DFT results

compound	system	method	remark	result
rutile SnO2(110), hydroxylated with 4.7 terminal OH/nm² and 4.7 bridging OH/nm²	reaction O-SnMe(NMe2)2* + H2O → O-SnMe(NMe2)(OH)* + HNMe2 (co-reactant's ligand exchange; following O-H* + SnMe(NMe2)3 → O-SnMe(NMe2)2* + HNMe2; the grafted Sn is bonded to one O and one OH of the surface), in-plane supercell area 1.29 nm²	r2SCAN+rVV10	sensitive to the slab's thickness	bond distance of the new Sn-O bond in the product state 1.99 Å; bond distance of the new H-O bond in the product state 1.03 Å
(101) face of α-cristobalite (SiO2) bearing 4.9 single silanols (≡Si–OH) per square nanometre	reaction O-SnBr3* + H2O → O-SnBr2(OH)* + HBr (co-reactant's ligand exchange; following O-H* + SnBr4 → O-SnBr3* + HBr; the grafted Sn is bonded to one O of the surface), A_cell = 1.63 nm²	r2SCAN+rVV10	-	final-state Sn–O bond length (new bond) 1.95 Å; final-state H–O bond length (new bond) 0.98 Å